Ba<sub>2</sub>SrSiO<sub>5</sub> in No. 140 | HSE06 | computed band gap 4.88 eV
Al<sub>3</sub>P<sub>2</sub>As in No. 44, at 2 GPa | DD-r²SCANH | computed band gap 2.32 eV
Cu2SnSTeSe in P21 | TASK | computed band gap 0.19 eV
magnesium cadmium zinc oxide (MgCdZnO<sub>3</sub>) in No. 156, (0001)-plane biaxial strain: -1.5% | HSE06 | computed band gap 1.84 eV
cubic BN, uniaxial strain ε = +2.4% along [001] | r²SCAN | computed band gap 4.73 eV; vs experiment: unstrained BN (zincblende, F-43m): band gap 6.4 eV (300 K, indirect)
NiAs-type MgSe in P63/mmc | LDA | computed band gap 2.37 eV; vs experiment: MgSe (zinc blende, F-43m): band gap 4.05 eV (300 K)
Ba<sub>2</sub>CaB<sub>2</sub>O<sub>6</sub> in No. 166 | HSE06 | computed band gap 6.00 eV
intermetallic CaLaNiCu in No. 38, uniaxial strain ε = -1.5% along [001] | HSEsol | computed band gap 0.00 eV
ordered Mg<sub>0.25</sub>Zn<sub>0.75</sub>S<sub>0.5</sub>Te<sub>0.5</sub> in No. 5 | HSE06 | computed band gap 2.66 eV
intermetallic Au<sub>2</sub>Ag in No. 139 | HSE06 | computed band gap 0.00 eV
ScRhAgAu in Pmmm | r²SCAN+SOC | computed band gap 0.00 eV
Ba<sub>2</sub>CuO<sub>2</sub>F in No. 166 | DD-r²SCANH | computed band gap 4.99 eV